Computed values

Within r2SCAN molecular dynamics, the recoil ejection of TiO from the surface of initially clean TiN(100) in which N is replaced by 2 O, 5.6 per square nanometre (outward-normal kick to the whole TiO group incl. shared ligands, 3 Ti-N, 2 Ti-O and 1 O-Ti bonds to the surface, Ti 1.77 Å below the highest atom, 0.71 nm² cell, 0 K) (remark: not checked against measurements) is found to have an estimated outward kinetic energy of the ejected TiO after a recoil of 13.95 eV of 2.20 eV, an estimated outward kinetic energy of the ejected TiO after a recoil of 14.75 eV of 3.54 eV and an estimated outward kinetic energy of the ejected TiO after a recoil of 16.49 eV of 5.91 eV.